Within hybrid DFT (HSE06), Co2FeSi (Fm-3m) (remark: doubtful) is found to have a spin polarization near the Fermi level of 99.86 %. Within hybrid DFT (HSE06), Ga_Al (site 2 of 3) in CoAl5 (P-3m1, #164) (substitution level 1/20) (remark: doubtful: the run may have ended in a false, metastable or unconverged electronic or spin state) is found to have a spin polarization near the Fermi level of -10.72 %, a total spin moment ms of the cell of 4.555 Bohr magnetons and a highest spin moment of any atom of 1.438 Bohr magnetons. Mn_Ta (8-fold site) in Ta3Ru4Al (R-3m, #166) (substitution level 1/12) was studied in DFT (r2SCAN) (remark: doubtful), where its spin polarization near the Fermi level equals 7.63 % and its total spin moment ms of the cell equals 4.392 Bohr magnetons. Within DFT-PBEsol, SrCeI4 (C2/c, #15) is found to have a spin polarization near the Fermi level of 84.29 % and a highest spin moment of any atom of 1.241 Bohr magnetons. Ni substituting for Pt in RhPtCu2 (P4/mmm) (1 in 8) was studied in DFT (r2SCAN), where its spin polarization near the Fermi level equals -31.99 % and its highest spin moment of any atom equals 0.824 Bohr magnetons. Within DFT (r2SCAN), a (110) surface slab of LiCaCoH6 (about 9 Å thick, with bromine in place of the outermost hydrogen) (remark: doubtful) is found to have a spin polarization near the Fermi level of 44.84 % and a highest spin moment of any atom of 0.784 Bohr magnetons. Mo_W (site 1 of 3) in TaW3Se7Te (P3m1, #156) (x_Mo = 8.33%) was studied in DFT (r2SCAN), where its spin polarization near the Fermi level equals -3.27 %, its total spin moment ms of the cell equals 3.333 Bohr magnetons and its highest spin moment of any atom equals 0.403 Bohr magnetons. O substituting for F in Rb2NaTiF6 (Fm-3m) (1 in 24) was studied in DFT (r2SCAN) (remark: doubtful), where its spin polarization near the Fermi level equals 61.98 %. C15 HfCo2 (Fd-3m, #227) was studied in DFT-PBEsol (remark: doubtful: two programs disagree under PBEsol), where its spin polarization near the Fermi level equals -1.81 %. Within DFT-PBEsol, L21 FeCo2Ge (remark: doubtful) is found to have a spin polarization near the Fermi level of -66.27 %. Within r²SCAN+rVV10, the (110) surface of CoNi3Cu2 (P4mm) (3.5 Å film) (remark: doubtful) is found to have a spin polarization near the Fermi level of -54.75 %. Within hybrid DFT (HSE06), the MnNiSn (110) surface (F-43m, #216) (4.1-Å-thick slab) (remark: doubtful) is found to have a spin polarization near the Fermi level of -17.65 %.